DFT results

zinc metastannate [P2/c], Al_Sn center, 25% Al substitution by HSEsol (remark: doubtful) → net spin magnetisation per cell 0.000 Bohr magnetons, largest local magnetic moment (spin contribution) 0.000 Bohr magnetons
Bi1 Sb1 Te3, Vac_Sb⁰ center in a sheet, supercell of 20 atoms by DFT-LDA (remark: doubtful: the cell, or its vacuum, may be too small for this result) → net spin magnetisation per cell 0.023 Bohr magnetons, largest local magnetic moment (spin contribution) 0.004 Bohr magnetons
ilmenite-type LN [R3̄], Ge_Nb center, 1 in every 8 substituted by DFT (PBE) → net spin magnetisation per cell 1 Bohr magnetons, largest local magnetic moment (spin contribution) 0.214 Bohr magnetons
S3 Sb4 Te3, Br_S center (5-fold site) in a sheet, 1 in every 6 substituted by DFT (PBE) (remark: doubtful) → net spin magnetisation per cell 0.313 Bohr magnetons, largest local magnetic moment (spin contribution) 0.020 Bohr magnetons
CdAlGaS4 [P2], Bi substituting for Cd (site 2 of 2), 1 in 4 by WC (remark: doubtful) → net spin magnetisation per cell 0.178 Bohr magnetons, largest local magnetic moment (spin contribution) 0.095 Bohr magnetons
diamond cubic Si [Fd-3m], Al substituting for Si, 1 in 54 by WC (remark: doubtful) → net spin magnetisation per cell 0.002 Bohr magnetons, largest local magnetic moment (spin contribution) 0.000 Bohr magnetons
lanthanum tantalate [C2/c], Vac_La⁰ center, supercell of 24 atoms by DFT (PBEsol) → net spin magnetisation per cell 3 Bohr magnetons, largest local magnetic moment (spin contribution) 0.510 Bohr magnetons
Lu1 Na1 S1 Se1 [I4₁md], Na_Lu⁰ center, supercell of 32 atoms by DFT (PBE) (remark: doubtful: the moment doesn't fit the electron count, so bands are partly filled on this k-mesh) → net spin magnetisation per cell 0.876 Bohr magnetons, largest local magnetic moment (spin contribution) 0.092 Bohr magnetons
Ge1 Sb2 Se1 Te3, Pb_Sb center (site 2 of 2) in a sheet, +1% in-plane biaxial strain, 1 in 8 substituted by DFT (PBE) (remark: doubtful) → net spin magnetisation per cell 0.000 Bohr magnetons, largest local magnetic moment (spin contribution) 0.000 Bohr magnetons
Y3ScIn2N6 [Pmmm], neutral In vacancy, 24-atom cell by DFT-LDA (remark: doubtful: the moment doesn't fit the electron count, so bands are partly filled on this k-mesh) → net spin magnetisation per cell 2.699 Bohr magnetons, largest local magnetic moment (spin contribution) 0.604 Bohr magnetons
S2 Sc1 Se2 V1 [P3m1], N_S center (next to 3 V), 1 in every 8 substituted by HSE06 hybrid DFT → net spin magnetisation per cell 4.639 Bohr magnetons, largest local magnetic moment (spin contribution) 1.063 Bohr magnetons
rocksalt europium(II) oxide, Hᵢ⁰ center, supercell of 32 atoms by DFT (PBEsol) → net spin magnetisation per cell 110 Bohr magnetons, largest local magnetic moment (spin contribution) 6.457 Bohr magnetons
Mg2ZnO3 [P-3m1], Ga substituting for Zn, 1 in 4 by DFT (PBE) (remark: doubtful) → net spin magnetisation per cell 0.108 Bohr magnetons, largest local magnetic moment (spin contribution) 0.037 Bohr magnetons
Li2 Nb1 O6 Ta1 [R3], Vac_Nb⁰ center, supercell of 40 atoms by r2SCAN meta-GGA → net spin magnetisation per cell 5 Bohr magnetons, largest local magnetic moment (spin contribution) 0.960 Bohr magnetons
magnesium sulphide [P6₃mc], Vac_Mg⁰ center (site 1 of 2), supercell of 32 atoms by PBE+D3 → net spin magnetisation per cell 2 Bohr magnetons, largest local magnetic moment (spin contribution) 0.586 Bohr magnetons
bismuth oxyselenide [I4/mmm], Sb_Se center, 1 in every 5 substituted by r2SCAN meta-GGA (remark: doubtful) → net spin magnetisation per cell 1 Bohr magnetons, largest local magnetic moment (spin contribution) 0.218 Bohr magnetons
Sc2TaNbO8 [P2], neutral Cu interstitial, 24-atom cell by r²SCAN+D3(BJ) → net spin magnetisation per cell 1 Bohr magnetons, largest local magnetic moment (spin contribution) 0.194 Bohr magnetons
Mo2 Se3 Te5 W2 [P3m1], Sb_Te center (site 4 of 5), 1 in every 15 substituted by r²SCAN+rVV10 (remark: doubtful) → net spin magnetisation per cell 0.362 Bohr magnetons, largest local magnetic moment (spin contribution) 0.048 Bohr magnetons
Ga4 S1 Te3 [P3m1], Bi_S center, 1 in every 4 substituted by PBE+D3(BJ) (remark: doubtful: the moment doesn't fit the electron count, so bands are partly filled on this k-mesh) → net spin magnetisation per cell 0.555 Bohr magnetons, largest local magnetic moment (spin contribution) 0.058 Bohr magnetons
Al1 As3 Ga2 [P3m1], Vac_As⁰ center (next to 4 Ga), supercell of 24 atoms by DFT-LDA (remark: doubtful) → net spin magnetisation per cell 0.099 Bohr magnetons, largest local magnetic moment (spin contribution) 0.006 Bohr magnetons
As1 In2 P1 [P4̄m2], Vac_In⁰ center, supercell of 32 atoms by DFT (PBEsol) (remark: doubtful) → net spin magnetisation per cell 0.161 Bohr magnetons, largest local magnetic moment (spin contribution) 0.007 Bohr magnetons
Al3 In1 O8 Zn2 [Cm], Au_Zn center (site 2 of 2), 1 in every 4 substituted by PW91+U → net spin magnetisation per cell 1 Bohr magnetons, largest local magnetic moment (spin contribution) 0.353 Bohr magnetons
CdZnO2 [P3m1], N substituting for O (next to 1 Cd and 3 Zn), 25% N by DFT (PBEsol) (remark: doubtful) → net spin magnetisation per cell 0.027 Bohr magnetons, largest local magnetic moment (spin contribution) 0.011 Bohr magnetons
Li1 Na1 O6 Ta2 [R3], Vac_Li⁰ center, supercell of 40 atoms by r2SCAN meta-GGA → net spin magnetisation per cell 0.991 Bohr magnetons, largest local magnetic moment (spin contribution) 0.079 Bohr magnetons
Al1 N2 Sc1 [R3m], C_N center (next to 3 Al and 1 Sc), 1 in every 14 substituted by WC → net spin magnetisation per cell 1 Bohr magnetons, largest local magnetic moment (spin contribution) 0.684 Bohr magnetons
K2 Nb1 O6 Ta1 [P4/mmm], Vac_K⁰ center, supercell of 40 atoms by DFT (PBEsol) (remark: doubtful: the moment doesn't fit the electron count, so bands are partly filled on this k-mesh) → net spin magnetisation per cell 0.634 Bohr magnetons, largest local magnetic moment (spin contribution) 0.030 Bohr magnetons
potassium selenide [I4/mmm], P_Se center, +1.5% biaxial strain in the (001) plane, 1/8 doping by r²SCAN+D3(BJ) → net spin magnetisation per cell 1 Bohr magnetons, largest local magnetic moment (spin contribution) 0.326 Bohr magnetons
Mg4 S2 Se1 Te1 [Imma], P_S center (site 1 of 2), 1 in every 8 substituted by DFT (PBEsol) (remark: doubtful) → net spin magnetisation per cell 0.178 Bohr magnetons, largest local magnetic moment (spin contribution) 0.024 Bohr magnetons
scheelite strontium tungstate [I4₁/a], N_O center, 12.5% N substitution by LAK → net spin magnetisation per cell 1 Bohr magnetons, largest local magnetic moment (spin contribution) 0.551 Bohr magnetons
Hg1 I4 Li2 [P4̄2m], Vac_I⁰ center, supercell of 28 atoms by DFT (PBE) → net spin magnetisation per cell 0.924 Bohr magnetons, largest local magnetic moment (spin contribution) 0.234 Bohr magnetons
cubic yttrium(III) oxide, Ti_Y center (site 2 of 2), 1 in every 16 substituted by DFT (PBEsol) → net spin magnetisation per cell 1 Bohr magnetons, largest local magnetic moment (spin contribution) 0.843 Bohr magnetons
wurtzite indium(III) nitride [P6₃mc], Vac_In⁰ center, supercell of 36 atoms by DFT (PBEsol) → net spin magnetisation per cell 2.968 Bohr magnetons, largest local magnetic moment (spin contribution) 0.431 Bohr magnetons